- W₂ReC₃ (#187), (213̄0)-oriented surface: r2SCAN surface energy 3.8 J/m²
- KAu₁₁Ga₂₀ (#164), (0001)-oriented surface: r2SCAN+rVV10 surface energy 0.6 J/m²
- YTc₂ (#194), (0001)-oriented surface: r2SCAN surface energy 1.8 J/m²
- Ba₂WO₅ (#29), (110)-oriented surface: r2SCAN surface energy 0.5 J/m²
- Fe₃Co₄Ga (#229), (310)-oriented surface: r2SCAN surface energy 2.7 J/m²
- Hf₄GeN₃ (#194), (101̄1)-oriented surface: r2SCAN+rVV10 surface energy 2.2 J/m²
- ScCuSi₂As₄ (#82), (101)-oriented surface: r2SCAN (remark: perhaps lowered by a distortion) surface energy 0.8 J/m²
- TaBP2O9 (I-4c2), (112) surface: r2SCAN surface energy 1.2 J/m²
- X2-Y₂SiO₅ (#15), (101̄)-oriented surface: r2SCAN surface energy 1.1 J/m²
- TiMnGe (#189), (202̄1)-oriented surface, spin-unpolarized: r2SCAN surface energy 2.3 J/m²
- Cs4Hg3ZnIn2Ga2Te12 (C2/c), (001) surface: r2SCAN surface energy 0.1 J/m²
- Na2Cd3SnO6 (P3112), (11-22) surface: r2SCAN surface energy 0.9 J/m²